{"formula": "beta-SeO2", "sg": "Pmc21", "case": "-1.6% biaxial strain in the (001) plane", "xc": "r²SCAN+D3(BJ)", "a [angstrom]": 5.008, "unit-cell parameter b [angstrom]": 4.428, "length of lattice vector c [angstrom]": 7.544, "calculated density [g cm⁻³]": 4.406, "average nearest-neighbor distance ⟨dNN⟩ [angstrom]": 1.684, "d_min(O–first shell) [angstrom]": 1.625, "measured": "unstrained SeO2 (selenolite, P42/mbc): density 4.16 g/cm³ (calculated from X-ray cell)"}